{"formula": "Hf3Pd5", "sg": "P4/mmm", "xc": "DFT (r2SCAN)", "CIELAB lightness L*": 66, "CIELAB a* (+ red, − green)": 1, "CIELAB b*": -1, "C*": 1}
{"formula": "CaCuZn2", "sg": "Cmcm", "xc": "DFT (r2SCAN)", "wavelength of the reflectance dip [nm]": 440, "dip reflectance [%]": 47}
{"formula": "BaCu2Pd", "sg": "R3m", "xc": "DFT (r2SCAN)", "mean Bader charge on barium atoms [e]": 1.22, "mean Bader charge on palladium atoms [e]": -0.79, "mean Bader charge on copper atoms [e]": -0.22}
{"formula": "Br6CsHgTl", "sg": "P312", "xc": "r2SCAN+rVV10 shifted to the HSE06 gap", "n_o(589 nm)": 2.03, "RI at 589 nm (along c)": 1.99}
{"formula": "BaCu2H4", "sg": "Cc", "xc": "DFT (r2SCAN)", "number of 5p electrons per barium atom in filled states": 6.0, "occupied Ba 5p band centre relative to the VBM [eV]": -13.56, "number of 3d electrons per copper atom in filled states": 9.8, "occupied Cu 3d band centre relative to the VBM [eV]": -2.47, "number of 1s electrons per hydrogen atom in filled states": 1.5, "occupied H 1s band centre relative to the VBM [eV]": -4.50}
{"formula": "PmBi2PuO8", "sg": "C2/m", "xc": "DFT (r2SCAN)", "effective mass of electrons at an angle of 8° to the normal of the (100) plane [m_0]": 21, "electron mass parallel to the b-axis [m_0]": 28, "effective mass m_n* for electrons 8° away from the c axis [m_0]": 36}
{"formula": "AgF12Ga3K2", "sg": "R-3m", "xc": "hybrid DFT (HSE06)", "calculated smallest direct band-gap energy E_g,dir [eV]": 4.99, "calculated E_gap with SO coupling [eV]": 4.84, "calculated SOC-corrected minimum direct gap [eV]": 4.84}
{"formula": "La5Ge2Si", "sg": "I4/mcm", "xc": "DFT (r2SCAN)", "G [GPa]": 26.7, "Young's modulus [GPa]": 68.4, "Poisson's ratio": 0.28, "mass density [g cm⁻³]": 6.26, "incompressibility K [GPa]": 51.2, "universal anisotropy index A^U": 0.19}
{"formula": "ZnGa2Al9", "sg": "P4/mmm", "xc": "DFT (r2SCAN)", "G [GPa]": 32.2, "Young's modulus [GPa]": 85.8, "Poisson's ratio": 0.33, "mass density [g cm⁻³]": 3.88, "incompressibility K [GPa]": 85.0, "universal anisotropy index A^U": 0.00}
{"formula": "PSe5Zr4", "sg": "C2/m", "xc": "DFT (r2SCAN)", "number of 4d electrons per zirconium atom in filled states": 2.9, "number of 3p electrons per phosphorus atom in filled states": 3.8, "centre of gravity of the occupied P 3p states with respect to the Fermi energy [eV]": -4.39, "number of 4p electrons per selenium atom in filled states": 4.5, "centre of gravity of the occupied Se 4p states with respect to the Fermi energy [eV]": -3.35}
{"formula": "Pd5Ag2Au4", "sg": "P-1", "xc": "DFT (r2SCAN)", "zz component of the Ag electric-field-gradient tensor in its principal axis system [×10²¹ V/m²]": -0.93, "Ag quadrupolar asymmetry parameter η_Q": 0.97}
{"formula": "Cm6OsBr10", "sg": "P-1", "xc": "r2SCAN+rVV10", "closest curium–osmium separation [angstrom]": 2.69, "closest curium–bromine separation [angstrom]": 2.86}